Simulation summary

## ScSeCl (Pmmn)
a fit to the RPA's screening (on r2SCAN's bands) results
inverse range of the screening: 1.24 Å⁻¹

## ErCuO$_2$ (R$\bar{3}$m)
HSE06 results
formation energy: -2.56 eV per atom

## Cs$_{12}$LiAg$_5$BiTa$_5$Te$_{20}$Se$_4$ (F222)
HSE06 results
computed least direct gap: 1.16 eV
computed band gap with spin-orbit coupling: 1.10 eV

## sulvanite-type copper vanadium selenide
r2SCAN results
volume: 21.7 Å³ per atom

## LaRu2B2 (Fddd)
r2SCAN+rVV10 results
formation energy: -0.58 eV per atom

## Ca$_4$Ge$_2$S$_3$ (R$\bar{3}$m)
r2SCAN+rVV10 results
volume: 23.1 Å³ per atom

## Ni2Cu2Zn3Ge (R-3m), (01-18) surface
RPBE results
remark: relaxed again to a volume 9% larger than its try's
adsorption energy of H by RPBE: -0.08 eV

## LuIn$_3$O$_6$ (P$\bar{3}$)
r2SCAN results
shear modulus: 69 GPa
Young's modulus: 183 GPa